crystal	case	method	result
gaseous IrCp(CO)(NH3)⁺	doublet, cation of: ammine(carbonyl)(cyclopentadienyl)iridium	ωB97X-D3(BJ)	zero-point vibrational energy 3.632 eV
gaseous GaHFCl⁻	doublet, anion of: chlorofluorohydridogallium	ωB97X-D3(BJ)	zero-point vibrational energy 0.236 eV
gaseous Mo(NtBu)(NMe2)2⁺	doublet, cation of: (tert-butylimido)bis(dimethylamido)molybdenum	ωB97X-D3(BJ)	zero-point vibrational energy 7.981 eV
gaseous MoO2(Me-amd)	name: (N,N'-dimethylacetamidinato)dioxomolybdenum	ωB97X-D3(BJ)	zero-point vibrational energy 3.773 eV
gaseous AlBr3(NHMe2)⁻	doublet, anion of: tribromo(dimethylamine)aluminium	ωB97X-D3(BJ)	zero-point vibrational energy 2.705 eV
gaseous MgCl(SMe)⁺	doublet, cation of: chloro(methanethiolato)magnesium	ωB97X-D3(BJ)	zero-point vibrational energy 1.073 eV; harmonic frequency of the softest vibrational mode 29 1/cm; highest harmonic frequency ω_max 3193 1/cm
gaseous Zr(iPr)Cl3	name: trichloro(isopropyl)zirconium	ωB97X-D3(BJ)	zero-point vibrational energy 2.612 eV
gaseous SiF2(NiPr2)⁻	singlet, anion of: (diisopropylamido)difluorosilicon	ωB97X-D3(BJ)	zero-point vibrational energy 5.450 eV
gaseous c-Si5H10	name: cyclopentasilane	ωB97X-D3(BJ)	zero-point vibrational energy 2.375 eV
gaseous Ru(CO)(NH3)⁻	doublet, anion of: ammine(carbonyl)ruthenium	ωB97X-D3(BJ)	zero-point vibrational energy 1.202 eV; highest harmonic frequency ω_max 3572 1/cm
gaseous YO(OH)⁻	doublet, anion of: hydroxooxoyttrium	ωB97X-D3(BJ)	zero-point vibrational energy 0.383 eV
gaseous RuBr3	name: ruthenium tribromide	ωB97X-D3(BJ)	zero-point vibrational energy 0.068 eV
gaseous TiF2Cl	name: chlorodifluorotitanium	ωB97X-D3(BJ)	zero-point vibrational energy 0.145 eV
gaseous ZrF2(NMe2)	name: (dimethylamido)difluorozirconium	ωB97X-D3(BJ)	zero-point vibrational energy 2.332 eV
gaseous CoCp(C2H4)⁺	quartet, cation of: (cyclopentadienyl)(ethylene)cobalt	ωB97X-D3(BJ)	zero-point vibrational energy 3.761 eV
gaseous HNO3⁻	doublet, much stretched, anion of: nitric acid	ωB97X-D3(BJ)	zero-point vibrational energy 0.570 eV; harmonic frequency of the softest vibrational mode 114 1/cm; highest harmonic frequency ω_max 3842 1/cm